DFT results

Within a collision-limit estimate on ωB97M(2)//PBE0-D3(BJ), the gas-phase reaction SiF3(OMe) → SiF3 + OMe (remark: not checked against measurements) is found to have a log10 of the upper limit to the high-pressure-limit rate constant (s⁻¹) at 200 °C of -39.0, a log10 of the upper limit to the high-pressure-limit rate constant (s⁻¹) at 300 °C of -28.9 and a log10 of the upper limit to the high-pressure-limit rate constant (s⁻¹) at 400 °C of -21.8. the aqueous cleavage of the Si-N bond of Si(NH2)3-NH2 (a cluster model of silicon nitride) by water (helped by H2SO4) (3 further explicit waters, etchant at 1 mol/L, its parts already together, associative path) was studied in ωB97M-V/C-PCM//B3LYP-D4 (remark: this method missed its lab check; the change with temperature is unreliable; ωB97M-V's Si-N barriers are far below those from measured etch rates), where its common logarithm of the transition-state theory (TST) rate per bond per second with 1 molar pre-associated etchant at 80 °C equals 6.8 and its common logarithm of the transition-state theory (TST) rate per bond per second with 1 molar pre-associated etchant at 160 °C equals 8.1. Within ωB97X-D3(BJ), gaseous AlH2(SH)⁺ (doublet, cation of: dihydrido(sulfanyl)aluminium) is found to have a distance from the aluminum centre to a ligand hydrogen atom of 1.555 Å, a distance between Al and S of 2.393 Å, a H-Al-H bond angle of 146 deg and an angle H-Al-S of 107 deg. the gas-phase reaction Mo(CO)5(PF3) → Mo(CO)4(PF3) + CO was studied in a collision-limit estimate on r2SCAN-D4//PBE0-D3(BJ) (remark: not checked against measurements), where its log10 of the upper limit to the high-pressure-limit rate constant (s⁻¹) at 200 °C equals -1.8, its log10 of the upper limit to the high-pressure-limit rate constant (s⁻¹) at 300 °C equals 1.5 and its log10 of the upper limit to the high-pressure-limit rate constant (s⁻¹) at 400 °C equals 3.9.